Simulation summary

r2SCAN+rVV10 run on InGaZnO4 (amorphous), reaction Zn-O + CH3OH → Zn-OCH3 + H-O of one molecule with one Zn-O bond, at one 1.97 Å bond picked for a low transition state, with the attacked Zn bonded to 4 O, and the leaving O to 2 Zn and 2 In at angles of 84°, 113° and 166° to the bond (remark: not checked against measurements; a learned potential made the glass; other bonds change too; the search is unsure in glasses with a metal) finished: reactant complex energy with respect to the isolated molecule and the empty glass = 0.75 eV